{"formula": "vacancy of oxygen at the 180-degree domain wall on (100) in polar orthorhombic (Pca21) HfO2", "case": "defect of charge 0 at the 3-coordinated O site (0.25, 0.75, 0.25) in paraelectric parent coordinates, one per 51 Å² of wall, tetragonal pattern unreversed, polar layers unshifted", "xc": "LDA on r2SCAN+rVV10 geometries", "remark": "not checked against measurements", "absolute energy difference between the two domains [eV]": 0.002}
{"formula": "La on the Hf sublattice paired with a missing O atom at the 180° ferroelectric domain wall on (100) in polar orthorhombic (Pca2₁) HfO2", "case": "DW with no tetragonal-mode reversal or polar-layer shift, charge state +1, complex at (0.5, 0, 0.5) and (0.25, -0.25, 0.25) of the nonpolar parent, 3-coordinate O site, 51 Å² of DW per complex", "xc": "PBEsol on r2SCAN+rVV10 geometries", "remark": "not checked against measurements; the defect changes its form as the wall passes; uncorrected for its images' field, which can attract the wall", "absolute energy difference between the two domains [eV]": 0.790}
{"formula": "Si in place of Hf at the 180° domain wall on (010) in polar orthorhombic (Pca21) Hf0.5Zr0.5O2", "case": "with the tetragonal pattern kept and the polar layers in register, cations ordered in planes that alternate along c, at +1% biaxial strain across the polar axis, charge 0, defect at (0, 0, 0) of the non-polar parent's cell, one defect per 53 Å² of wall", "xc": "LDA on r2SCAN+rVV10 geometries", "remark": "not checked against measurements; the defect partly reverses its neighbours", "absolute energy difference between the two domains [eV]": 0.000}
{"formula": "La on the Hf sublattice paired with a missing O atom at the 180° ferroelectric domain wall on (110) in polar orthorhombic (Pca2₁) Hf0.5Zr0.5O2", "case": "tetragonal distortion pattern reversed, polar layers aligned, cation layers alternating along c, charge state +1, defect pair at (0, 0, 0) and (0.25, -0.25, 0.25) in the nonpolar parent cell, 3-fold coordinated O site, wall area 74 Å² per pair", "xc": "HSE06 on r2SCAN+rVV10 geometries", "remark": "not checked against measurements; the defect changes its form as the wall passes; uncorrected for its images' field, which can attract the wall", "absolute energy difference between the two domains [eV]": 0.001}
{"formula": "Al in place of Hf at the head-to-tail 90° domain wall on (011) in polar orthorhombic (Pca21) Hf0.5Zr0.5O2", "case": "a twin that exchanges b and c, by the operation (a,c,b), cations ordered in planes that alternate along a, charge -1, defect at (0, 0, 0) of the non-polar parent's cell, one defect per 75 Å² of wall", "xc": "LDA on r2SCAN+rVV10 geometries", "remark": "not checked against measurements; the periodic cell distorts the wall's potential step; uncorrected for its images' field, which can attract the wall", "absolute energy difference between the two domains [eV]": 0.000}
{"formula": "Y on the Zr sublattice paired with a missing O atom at the 180° ferroelectric domain wall on (010) in polar orthorhombic (Pca2₁) ZrO2", "case": "DW with no tetragonal-mode reversal or polar-layer shift, charge state +1, complex at (0, 0, 0) and (-0.25, -0.25, -0.25) of the nonpolar parent, 3-coordinate O site, 54 Å² of DW per complex", "xc": "r2SCAN+rVV10", "remark": "not checked against measurements; the defect's form is only metastable; uncorrected for its images' field, which can attract the wall", "absolute energy difference between the two domains [eV]": 0.049}
{"formula": "a vacancy of O at the 180° domain wall on (100) in polar orthorhombic (Pca21) Hf0.5Zr0.5O2", "case": "with the tetragonal pattern kept and the polar layers in register, cations ordered in planes that alternate along c, charge +2, defect at (0.25, 0.25, 0.25) of the non-polar parent's cell, 4-fold O site, one defect per 51 Å² of wall", "xc": "PBEsol on r2SCAN+rVV10 geometries", "remark": "not checked against measurements; the periodic cell distorts the wall's potential step; uncorrected for its images' field, which can attract the wall", "absolute energy difference between the two domains [eV]": 0.051}
{"formula": "Nb_Li defect at the (11-20) 180° domain wall in R3c LiNbO3", "case": "Y wall, defect charge +4, fractional position (0.25, 0.25, 0.25) in the non-polar parent's rhombohedral cell, areal density one defect per 82 Å²", "xc": "PBEsol on r2SCAN+rVV10 geometries", "remark": "not checked against measurements; uncorrected for its images' field, which can attract the wall", "absolute energy difference between the two domains [eV]": 0.003}